DFT results

Crystal & System & Theory & Remark & Result \\
\hline
Si$_{3}$Ge in the P-4m2 structure with 0.521% substitution of Si by Ga (1.9×10²⁰ cm⁻³) & ordered alloy, periodic array of neutral dopants, site beside 2 Si and 2 Ge, at the undoped r2SCAN lattice, site symmetry mm2, no spin-orbit coupling & LAK on r2SCAN geometries & not checked against measurements; another form is close in energy, and other methods may prefer it & impurity scattering potential for holes (rms matrix element times cell volume) at q = 0.40 Å⁻¹ and 0.08 eV from the valence band edge 270 eV Å³ \\
flat-held layered hexagonal Al$_{0.67}$Sc$_{0.33}$N containing P substituents on 2.08% of anion sites & stress-free, one quasi-random Al32Sc16PN47 cell & PBEsol & not checked against measurements & energy relative to the wurtzite phase 79.9 meV per formula unit \\
the aqueous cleavage of the B-O bond of B(OH)F-OSi(OH)3 (a cluster model of borosilicate glass) by two HF & 3 further explicit waters, etchant at 1 mol/L, its parts already together, associative path & r2SCAN-D4/SMD//B3LYP-D4 & this method missed its lab check; no saddle was found, so a constrained structure stands in for it & Gibbs free energy of TS2 (B–O bond cleavage with 3 H transfers) relative to the separated reactants at 25 °C 26.7 kJ mol⁻¹ \\
polar o-HfO$_{2}$ co-doped on the cation sublattice with Si (6.25%) and Sn (6.25%) & stress-free, one quasi-random Hf28Si2Sn2O64 cell, uniform polarization reversal with the polar and spacer layers swapping roles & PBEsol & not checked against measurements; the polar phase is strongly distorted & switching barrier E$_{b}$ 19.5 meV per formula unit; total energy change on polarization reversal with the dopant configuration frozen -5.7 meV per formula unit; spontaneous polarisation along c, taken as half the switched charge 33.9 μC cm⁻² \\